Within r²SCAN+U, MnH2P4O12 (P21/c) is found to have a closest H–O contact distance of 1.02 Å, a closest P–O contact distance of 1.47 Å and a closest Mn–O contact distance of 2.13 Å.

orthorhombic La3 Ni2 Si3 (No. 63) was studied in r2SCAN, where its closest Ni–Si contact distance equals 2.33 Å and its closest La–Si contact distance equals 3.05 Å.